Simulation summary

Hg₃SeTe₂ in P4₂/mmc | r2SCAN+rVV10 | mean atomic volume 41.0 Å^3/atom
NiP₂ in Pbca | r²SCAN | mass per unit volume 4.92 g/cc | decomposition energy ΔE_d (compound minus competing phases) -56 meV per atom | cohesive energy 4.24 eV/atom | density of states at the Fermi level 0.03 per eV per atom [observed: NiP2 (C2/c): density = 4.62 g/cm³]
Ca₂HfO₄ in Pmc2₁ | r²SCAN | decomposition energy ΔE_d (compound minus competing phases) 54 meV per atom
IrNNa₂ in Immm, elements: metals | r²SCAN | lowest formation energy of an A_B + B_A antisite defect pair 3.37 eV
CdHP₂ in C222₁ | r²SCAN | calculated minimum direct band gap 2.00 eV
cubic pyrochlore Ge₂O₇Y₂ | PBE0 | formation enthalpy -2.72 eV/atom
orthorhombic GePt | r²SCAN | mass per unit volume 13.53 g/cc | decomposition energy ΔE_d (compound minus competing phases) -32 meV per atom | cohesive energy 5.24 eV/atom | density of states at the Fermi level 0.24 per eV per atom
Y2ThSiON4 in Fmm2, (113) surface | r²SCAN (remark: may be polar) | surface energy 1.73 J/m^2
Ca2SnSe3 in P-3m1 | r²SCAN | mean atomic volume 26.8 Å^3/atom
BeGa2O4 in Fd-3m, neutral O vacancy, O-rich | r²SCAN | ΔE_f 5.20 eV
HgCd3Te4 in P-43m | G0W0 with spin-orbit coupling | calculated bandgap energy 0.97 eV [observed: Cd0.75Hg0.25Te (alloy, F-43m): optical gap = 1.03 eV (film, electrodeposited, annealed at 300 C, optical absorption)]
Cu₂HfTe₄Zn in I4̄ | a fit to the RPA's screening (on r2SCAN's bands) | inverse range of the dielectric screening 1.18 Å⁻¹